Calculated properties

N1 Te1 Zr2 [Pmm2, No. 25], +3% (100) biaxial strain by r²SCAN -> near-Fermi-level density of states (DOS, window half-width ≈ 0.2 eV) 0.693 states/eV per atom
Ni1 P1 V1 [F-43m, No. 216] by GGA-PBEsol -> near-Fermi-level density of states (DOS, window half-width ≈ 0.2 eV) 0.882 states/eV per atom, avg. Fermi velocity v_F 1.838 10⁵ m/s, spin polarization near E_F 57.31 %, Hill-averaged shear modulus G_H 38.59 GPa, E_VRH 108.0 GPa, C11 221.6 GPa
Al1 Mg1 Mo4 [C2/m, No. 12], -1.2% (001) biaxial strain by r²SCAN -> near-Fermi-level density of states (DOS, window half-width ≈ 0.2 eV) 0.698 states/eV per atom, elastic strain energy 3.707 meV atom⁻¹, average in-plane stress (σ_xx + σ_yy)/2 (tensile > 0) -2.951 GPa
Ag1 La1 Sb2 [P4/nmm, No. 129], +2.4% (100) biaxial strain by SCAN -> near-Fermi-level density of states (DOS, window half-width ≈ 0.2 eV) 0.201 states/eV per atom